Calculated properties

monoclinic ordered Hf0.25Zr0.5Ti0.25Si (Pm), +3% (001) biaxial strain, out-of-plane dimension fixed; GGA-PBE; average distance from each atom to its closest neighbor 2.633 Å; distance from titanium to the closest atom in its first coordination shell 2.681 Å; maximum distance from Ti to its first-shell neighbors 2.896 Å
tetragonal ordered Mg0.625Cd0.375S (P-4); GGA-PBEsol; unit-cell parameter a 5.710 Å; unit-cell parameter c 11.44 Å; density 3.183 g cm⁻³; average distance from each atom to its closest neighbor 2.458 Å; distance from sulfur to the closest atom in its first coordination shell 2.441 Å; maximum distance from S to its first-shell neighbors 2.528 Å